Computed values

SiMe3(OH) adsorbed on bare Mo(110), coverage 0.89 per nm², intact
functional: vdW-DF2
minimum O-Mo distance between adsorbate O and surface Mo: 2.35 angstrom